Calculated properties

According to r2SCAN-D4//ωB97X-D3(BJ), the gas-phase ion-pair formation e⁻ + PH2(iPr) → PH2⁻ + iPr⁺ + e⁻ (remark: not checked against measurements) has a thermochemical threshold at 0 K of 8.80 eV.

According to PBE0-D3(BJ)//ωB97X-D3(BJ), the gas-phase ion-pair formation e⁻ + AlCl2(NiPr2) → AlCl2⁻ + NiPr2⁺ (rearranged) + e⁻ (remark: not checked against measurements) has a thermochemical threshold at 0 K of 6.67 eV.

According to PBE0-D3(BJ)//ωB97X-D3(BJ), dissociative electron ionisation of an isolated InFBr molecule into InF⁺, atomic bromine and 2 outgoing electrons (remark: not checked against measurements) has a thermochemical threshold at 0 K of 11.28 eV.

According to ωB97M-V//ωB97X-D3(BJ), the O-loss channel forming ClOF⁻ in DEA to gaseous ClO2F (remark: not checked against measurements) has a thermochemical threshold at 0 K of 0.04 eV.